The (010) surface of TiCrO4 in Cmmm (13.0 Å film) was studied in WC, where its WF equals 6.03 eV. Within DFT (PBE), Ni2GeSi in Pmc2_1 is found to have a ΔEf of -0.38 eV atom⁻¹. The (001) surface of tetragonal BaO2 in I4/mmm (10.1 Å film) was studied in optB86b-vdW (remark: doubtful: it includes the strain energy of another functional's geometry), where its surface energy equals 0.47 J/m2. Within r2SCAN meta-GGA, neutral Vac_S (next to 3 Hf) in a sheet of Hf2SnS6 (supercell of 27 atoms) is found to have an out-of-plane distance between the outermost atoms of 3.081 angstrom, a mean outward relaxation of the nearest neighbours around the defect of 0.320 angstrom and a largest displacement of a host atom of 0.460 angstrom.